According to r2SCAN+U, CeCs2Br5 [Pnma] has a depth of the other spin channel's band edge below the valence band maximum of 1.02 eV and an onset of opposite-spin states above the bottom of the conduction band of 0.89 eV.
According to r2SCAN+U+rVV10, CsHoMnCl6 [P312] has a depth of the other spin channel's band edge below the valence band maximum of 1.05 eV and an onset of opposite-spin states above the bottom of the conduction band of 0.08 eV.
According to r2SCAN+U, NpSr2Na2O6 [C2/m] has a depth of the other spin channel's band edge below the valence band maximum of 0.10 eV and an onset of opposite-spin states above the bottom of the conduction band of 0.18 eV.
According to r2SCAN+rVV10, Np2MnNa3Se6 [C2/m] has a depth of the other spin channel's band edge below the valence band maximum of 1.28 eV and an onset of opposite-spin states above the bottom of the conduction band of 0.81 eV.
At the r2SCAN+rVV10 level, ZrNp2Tl2Se6 [C2/m] shows a depth of the other spin channel's band edge below the valence band maximum of 0.95 eV and an onset of opposite-spin states above the bottom of the conduction band of 0.25 eV.
At the r2SCAN+U+rVV10 level, Mn(H2SO4)2(HSO4)2 [P21/c] shows a depth of the other spin channel's band edge below the valence band maximum of 1.38 eV and an onset of opposite-spin states above the bottom of the conduction band of 0.19 eV.
At the r2SCAN+U level, Cs2NpF7 [C2/c] shows a depth of the other spin channel's band edge below the valence band maximum of 1.12 eV and an onset of opposite-spin states above the bottom of the conduction band of 0.84 eV.
At the r2SCAN+U level, barium manganate [P212121] shows a depth of the other spin channel's band edge below the valence band maximum of 1.38 eV and an onset of opposite-spin states above the bottom of the conduction band of 0.98 eV.
At the r2SCAN+rVV10 level, PuCsGeSe3 [P21/m] shows a depth of the other spin channel's band edge below the valence band maximum of 0.71 eV and an onset of opposite-spin states above the bottom of the conduction band of 0.02 eV.
According to r2SCAN+U, Li3Mn4PaO12 [Im-3] has a depth of the other spin channel's band edge below the valence band maximum of 0.21 eV and an onset of opposite-spin states above the bottom of the conduction band of 0.61 eV.
According to DFT (r2SCAN), Cu2CeLaO2Se2 [P4mm] has a depth of the other spin channel's band edge below the valence band maximum of 0.96 eV and an onset of opposite-spin states above the bottom of the conduction band of 0.39 eV.
According to r2SCAN+U, AgCo3H2P3O12 [C2/c] has a depth of the other spin channel's band edge below the valence band maximum of 0.02 eV and an onset of opposite-spin states above the bottom of the conduction band of 0.12 eV.